Calculated properties

HSE06 ΔSCF on r²SCAN geometries run on diamond-cubic Ge (space group Fd-3m, #227), substitutional Sn impurity paired with a substitutional Si impurity, at the measured lattice, charge 0, atom: Ge with 3 Ge at 2.44 Å and 1 Sn at 2.58 Å, 2.6 Å from the defect (remark: such values missed their lab check; one k-point can split like atoms by about 0.3 eV) finished: Ge 2p core-level shift relative to the perfect crystal = -0.11 eV